Simulation summary

PBEsol gives a (110) slab of Al (#225) (5.6 Å slab) a near-Fermi-level density of states (DOS, window half-width ≈ 0.2 eV) of 0.440 states/eV per atom.

PBE predicts that In4Ga4AsP7 (#6) has an average volume per atom of 23.9 A^3/atom.

HSE03 gives MgCdAl4S8 (#216) a computed band-gap energy of 3.27 eV.

PBE predicts that WMo3C4 (#25) has a near-Fermi-level density of states (DOS, window half-width ≈ 0.4 eV) of 0.214 states/eV per atom.

PBEsol gives RuCoPtNi (#99) a lattice parameter a of 2.625 angstrom and a unit cell dimension c of 7.141 angstrom.

revTPSS gives a Mn-for-Fe substitution in V6FeNi (#200) (1/4 substitution) (remark: doubtful: it includes the strain energy of another functional's geometry) a ΔE_sub of 0.12 eV.

PBE predicts that the (11-20) surface of NiCuAl (P3m1) (6.7 Å film) has a surface energy per unit area of 1.45 J/m2.

PBEsol gives Ta2WCN2 (#6) an average volume per atom of 10.6 A^3/atom.

PBE gives a (11-20) slab of CdZnO2 (#156) (5.2 Å slab) a computed band-gap energy of 1.12 eV.

PBEsol+D3(BJ) predicts that Bi2Sb2Se3Te3 (#8) (remark: doubtful: it includes the strain energy of another functional's geometry) has an E_form of -0.20 eV per atom.

PBE predicts that a slab model of the (110) surface of GaN (roughly 8 Å in thickness, outermost Ga sites occupied by Al) has an IP of 5.31 eV.

r2SCAN+SOC predicts that a (11-20) slab of AgAl (#166) (4.4 Å slab) (remark: doubtful: it includes the strain energy of another functional's geometry) has a surface energy per unit area of 1.12 J/m2.